Q: What does HSE06 give for Na_Ga in wurtzite GaN (in its lowest form at each charge) (remark: not checked against measurements)?
A: The trap level Et − Ev (2-/1-) is 1.30 eV, the shift per unit pressure of the (-1/-2) defect level measured from the valence band edge, ET − EV is 0 meV/GPa and the rate of change with pressure of EC − ET for the (-1/-2) level is 38 meV/GPa.

Task: estimate the PBE0-D3(BJ)//ωB97X-D3(BJ) result for dissociative electron attachment to gas-phase IrCl(PF3)2 yielding Ir(PF3)2⁻ + Cl (remark: not checked against measurements).
Answer: thermochemical reaction threshold ΔE(0 K) 1.75 eV

Q: What does ωB97M-V//ωB97X-D3(BJ) give for the gas-phase dissociation InH2(NHMe)⁺ → InH(NHMe) + H⁺ (remark: not checked against measurements)?
A: The E_diss at 0 K is 8.72 eV.

Task: estimate the r2SCAN-D4//ωB97X-D3(BJ) result for gaseous AlBr3 (name: aluminium tribromide).
Answer: first adiabatic ionization energy 10.23 eV

Task: estimate the PBE0-D3(BJ)//ωB97X-D3(BJ) result for the gas-phase reaction e + SbOF3 → SbF3 + O⁺ + 2e (remark: not checked against measurements).
Answer: thermochemical reaction threshold ΔE(0 K) 15.62 eV

Q: What does r2SCAN+rVV10 give for (Mg, Nb) co-doped monoclinic ZrO2 (P21/c) with 3.12% Mg and 6.25% Nb on the cation sites (stress-free, one quasi-random Zr29Nb2MgO64 cell)?
A: The ρ is 5.795 g/cm3 and the effective polar-mode frequency is 343 cm⁻¹.

Q: What does ωB97X-D3(BJ) give for gaseous NCl⁻ (doublet, anion of: nitrogen monochloride) (remark: the ion is at best metastable)?
A: The zero-point vibrational energy (ZPVE) is 0.037 eV and the harmonic vibrational wavenumber is 598 cm⁻¹.

Q: What does r2SCAN+rVV10 give for hydroxylated monoclinic HfO2(001), with 7.6 bridging OH per nm², after adsorbing 5.7 HCl per nm² (1.05 nm² cell) (remark: a rebuilt layer, which a real surface needn't reach)?
A: The mean Bader charge (added Cl held by hydrogen bonds alone) is -0.72 e.

Q: What does r2SCAN+rVV10 give for the reaction Si-O + H2O → Si-OH + H-O of one molecule with one Si-O bond in MgSiO3 in the amorphous state (at one 1.61 Å bond picked as typical, with the attacked Si bonded to 4 O, and the leaving O to 1 Si and 3 Mg at angles of 82°, 99° and 113° to the bond) (remark: not checked against measurements; a learned potential made the glass; other bonds change too; the search is unsure in glasses with a metal)?
A: The reactant complex energy with respect to the isolated molecule and the empty glass is 0.03 eV.

Task: estimate the LAK on r2SCAN geometries result for a Zn atom (bonded to 4 O; 3.54 Å from the defect) at interstitial H (charge +1; as a hydroxyl; nearest metals Zn at 2.3 Å, Zn at 2.5 Å, Zn at 2.5 Å, In at 2.6 Å and Ga at 2.7 Å) in amorphous In-Ga-Zn oxide (In:Ga:Zn = 1:1:4) (remark: such values missed their lab check; a learned potential made the glass).
Answer: nuclear quadrupole coupling constant C_Q of ⁶⁷Zn -21.6 MHz

Task: estimate the r2SCAN+rVV10 result for HNEtMe adsorbed on bare Cu(111) (coverage 1.14 per nm², intact).
Answer: total Bader charge summed over the adsorbate atoms, net of nuclear charge 0.06 e and adsorbate-induced work-function shift, Δφ -1.24 eV

Task: estimate the rev-vdW-DF2//r2SCAN+rVV10 result for the etch step (*O)Si(CH3)3 + FNO(g) → (*O)SiF(CH3)2 + CH3(NO)(g) (FNO replacing CH3) on trimethylsilyl-passivated SiO2 (101) surface (α-cristobalite model) with 2.4 ≡Si-O-SiMe3 and 2.4 OH per nm² (1.63 nm² cell) (remark: not checked against measurements; a better way to the gas may need less; a structure isn't fully relaxed).
Answer: reaction energy of the product desorption step 0.33 eV